Simulation summary

| Crystal | Space group | System | Functional | Result |
|---|---|---|---|---|
| trigonal HfNbN2 | #156 | in the TaNbN2 lattice | LAK | density of states N(E) averaged over approximately E_F ± 0.2 eV 0.714 states/eV per atom; average Fermi velocity 2.893 10⁵ m/s |
| orthorhombic ordered In0.5Al0.5P0.5Sb0.5 | #25 | under 1.5 GPa pressure | DFT (PBE) | density of states N(E) averaged over approximately E_F ± 0.2 eV 0.362 states/eV per atom; average Fermi velocity 9.474 10⁵ m/s |
| rhombohedral AgGaOTe | #160 | - | SCAN | density of states N(E) averaged over approximately E_F ± 0.2 eV 0.292 states/eV per atom |
| Mo3C2P | R32 | -1% biaxial strain in the (0001) plane | revPBE | density of states N(E) averaged over approximately E_F ± 0.2 eV 0.295 states/eV per atom |